Calculated properties

Q: What does HSE06+SOC give for hole transport in Ba4O3F2 in C2/m, #12 (remark: The holes are so heavy that they may hop rather than move in bands, which the calculation assumes)?
A: The thermopower S with 1e+18 carriers/cm³ at 600 K is 762 μV/K, the thermopower S with 1e+19 carriers/cm³ at 600 K is 563 μV/K, the thermopower S with 1e+20 carriers/cm³ at 600 K is 364 μV/K and the thermopower S with 1e+21 carriers/cm³ at 600 K is 162 μV/K.